Computed values

With GGA-PBEsol, we obtain for a neutral H interstitial in ScSeS (C2/m) (36-atom cell) a theoretical HOMO-LUMO energy gap ΔEHL of 0.000 eV.
With PBEsol+SOC, we obtain for RbCaVCl6 (P312) a theoretical HOMO-LUMO energy gap ΔEHL of 0.000 eV.
With LC-ωPBE, we obtain for KAgRuF6 (P312) a theoretical HOMO-LUMO energy gap ΔEHL of 8.535 eV and a highest spin moment of any atom of 1.425 Bohr magnetons.
With WC, we obtain for Ga3Al5As6Sb2 (Cm) a theoretical HOMO-LUMO energy gap ΔEHL of 0.000 eV.
Calculations on Ga5N2PAs2 (Cm) with r2SCAN+D3(BJ) yield a theoretical HOMO-LUMO energy gap ΔEHL of 0.000 eV.
With HSE, we obtain for Ag substituting for Hg (site 6 of 7) in Hg7Se3Te4 (Cm) (1 in 21) a theoretical HOMO-LUMO energy gap ΔEHL of 0.000 eV.
Calculations on Te replacing Si in C40 CrSi2 (P6222) (site fraction 1/18) with r²SCAN yield a theoretical HOMO-LUMO energy gap ΔEHL of 0.105 eV.
With r2SCAN0, we obtain for Ni substituting for Cu in 2H-YCuO2 (P63/mmc) (1 in 8) a theoretical HOMO-LUMO energy gap ΔEHL of 3.260 eV, a net magnetic moment of the simulation cell (spin only) of 1 Bohr magnetons and a highest spin moment of any atom of 0.989 Bohr magnetons.